Simulation summary

compound; space group; case; measured; method; remark; surface formation energy [J/m^2]
Ti3CN2; I4/mmm; (001) surface plane, 12.7 Å thick; -; DFT-LDA; doubtful: it includes the strain energy of another functional's geometry; 1.59
AuTeI; P21/c; (001) surface plane, 14.3 Å thick; -; PET-OMat-S (machine-learned potential); -; 0.09
Fe2O3; R-3c; (0001) surface, 8.9 Å film; Fe2O3 (R-3c): mean surface energy = 1.35 J/m² (300 K); DFT (PBE); doubtful; 0.93
InTe; C2/m; (110) surface plane, 8.3 Å thick; -; PET-OMAD-S (machine-learned potential); -; 0.19